DFT results

Within DFT (r2SCAN), O7Sc3V (space group C222_1) is found to have an average net Bader charge per Sc atom of 2.12 e, an average net Bader charge per V atom of 2.40 e and an average net Bader charge per O atom of -1.25 e.
Within r²SCAN+rVV10, Pt3AuBi8 (space group R-3) is found to have a Bi 6p orbital occupancy per atom of 3.2 and a Bi 6p-band center vs. EF (occupied states) of -3.15 eV.